Task: estimate the PBEsol result for Fe7Ni (No. 47) ((100)-plane biaxial strain: +1%).
Answer: volume 11.1 Å³/atom

Q: What does r²SCAN+rVV10 give for Fe10CoPd (No. 12) (+1% [010] uniaxial strain)?
A: The density of states within about 0.4 eV of the Fermi level is 0.538 states/eV per atom, the spin polarisation near the Fermi level is -52.26 % and the largest spin moment on one atom is 3.025 μB.